DFT results

[LDA] hexagonal boron nitride, (0001) biaxial strain, ε∥ = +3%, ε⊥ = 0: strain-induced change in total energy = 51.44 meV atom⁻¹, mean in-plane normal stress in the tension-positive convention = 29.54 GPa
[PET-MAD-S 1.6 (machine-learned potential)] WMoS4, two-dimensional (2D) nanosheet, uniaxial strain of -0.75% in the sheet plane, transverse to the shortest primitive vector: strain-induced change in total energy = 0.680 meV atom⁻¹, σ2D (uniaxial, tensile positive) = -0.990 N/m
[SevenNet-l3i5 (machine-learned potential)] SnSiGe2 [R3m], +3% biaxial strain in the (0001) plane, other dimensions held: strain-induced change in total energy = 19.72 meV atom⁻¹, mean in-plane normal stress in the tension-positive convention = 3.897 GPa
[r2SCAN] tetragonal NaLaHf2O6 [I-42m], -1% equibiaxial strain in (110) (remark: doubtful): strain-induced change in total energy = 3.506 meV atom⁻¹
[PBEsol] Bi2O2Se [I4/mmm], -3% uniaxial strain along [001]: strain-induced change in total energy = 6.046 meV atom⁻¹, uniaxial tensile stress (negative in compression) = -3.407 GPa
[PBE] KNbH3 [Pm-3m], +1% biaxial strain in the (111) plane: strain-induced change in total energy = 0.893 meV atom⁻¹, mean in-plane normal stress in the tension-positive convention = 1.321 GPa
[LDA] Bi2Se3 (dibismuth triselenide), two-dimensional (2D) nanosheet, biaxially strained in plane by +3%: strain-induced change in total energy = 13.22 meV atom⁻¹, average in-plane stress (tensile positive) = 2.378 N/m
[SevenNet-l3i5 (machine-learned potential)] rhombohedral Ge7Si3 [R3m], (11-20) biaxial strain, ε∥ = +1%, ε⊥ = 0: strain-induced change in total energy = 2.246 meV atom⁻¹, mean in-plane normal stress in the tension-positive convention = 1.549 GPa
[SevenNet-l3i5 (machine-learned potential)] monoclinic Cd5ZnS5Se [P2], -1.5% strain applied along the [001] axis: strain-induced change in total energy = 0.577 meV atom⁻¹, uniaxial tensile stress (negative in compression) = -0.469 GPa
[PBEsol] InGa2As2Sb [P3m1], +1.5% biaxial strain in the (0001) plane: strain-induced change in total energy = 4.115 meV atom⁻¹, mean in-plane normal stress in the tension-positive convention = 1.739 GPa
[PBE] kesterite Cu2HgSnSe4, -2% equibiaxial strain in (001): strain-induced change in total energy = 3.878 meV atom⁻¹, mean in-plane normal stress in the tension-positive convention = -1.183 GPa
[MACE-MPA-0 (machine-learned potential)] rhombohedral Cd3Hg2Te5 [R3m], -1% equibiaxial strain in (100): strain-induced change in total energy = 1.401 meV atom⁻¹, mean in-plane normal stress in the tension-positive convention = -0.614 GPa
[PBE+D3(BJ)] Mo2Se3Te [P3m1], -1% biaxial strain in the (0001) plane: strain-induced change in total energy = 2.895 meV atom⁻¹, mean in-plane normal stress in the tension-positive convention = -2.136 GPa
[PBEsol] In2GaAlO6 [P-6m2], +2% biaxial strain in the (11-20) plane: strain-induced change in total energy = 7.794 meV atom⁻¹, mean in-plane normal stress in the tension-positive convention = 5.716 GPa
[MACE-MPA-0+D3(BJ) (machine-learned potential)] tetragonal B2NAs [P-4m2], (110) biaxial strain, ε∥ = +1%, ε⊥ = 0 (remark: doubtful: it relaxed to a cell whose proportions differ from the given one's by over 8%): strain-induced change in total energy = 2.959 meV atom⁻¹, mean in-plane normal stress in the tension-positive convention = 4.924 GPa
[EAM (force field)] cubic Fe4Co3Pd [Im-3m], under +2.4% shear between [001] and [110]: strain-induced change in total energy = 2.525 meV atom⁻¹, shear stress = 2.854 GPa
[PET-OMat-S (machine-learned potential)] ferberite (ferrous tungstate) [P2/c], +1% strain applied along the [001] axis: strain-induced change in total energy = 0.662 meV atom⁻¹, uniaxial tensile stress (negative in compression) = 1.774 GPa
[EAM (force field)] alpha-Zr [P63/mmc], +1.5% biaxial strain in the (10-10) plane: strain-induced change in total energy = 4.940 meV atom⁻¹, mean in-plane normal stress in the tension-positive convention = 2.247 GPa
[PW91] monoclinic Ga4PAs3 [Pc], +2% equibiaxial strain in (010): strain-induced change in total energy = 8.078 meV atom⁻¹, mean in-plane normal stress in the tension-positive convention = 2.732 GPa
[SevenNet-0 (machine-learned potential)] MgTa2O6 [P42/mnm], +1.6% uniaxial strain along [001], other dimensions held: strain-induced change in total energy = 3.026 meV atom⁻¹, uniaxial tensile stress (negative in compression) = 5.096 GPa
[PET-MAD-S 1.6+D3(BJ) (machine-learned potential)] WMo3S7Se [P3m1], -3% uniaxial strain along [1-100]: strain-induced change in total energy = 10.75 meV atom⁻¹, uniaxial tensile stress (negative in compression) = -6.609 GPa
[MEAM (force field)] trigonal Fe2Co7Ni [P3m1], +3% equibiaxial strain in (0001): strain-induced change in total energy = 19.89 meV atom⁻¹, mean in-plane normal stress in the tension-positive convention = 8.906 GPa
[PBEsol] rhombohedral Y2O3 (yttrium sesquioxide) [R-3c], -0.75% equibiaxial strain in (0001): strain-induced change in total energy = 1.538 meV atom⁻¹, mean in-plane normal stress in the tension-positive convention = -2.300 GPa
[SevenNet-l3i5+D3(BJ) (machine-learned potential)] hexagonal Ga2SeS [P6_3mc], -1% strain applied along the [1-100] axis: strain-induced change in total energy = 0.525 meV atom⁻¹, uniaxial tensile stress (negative in compression) = -0.735 GPa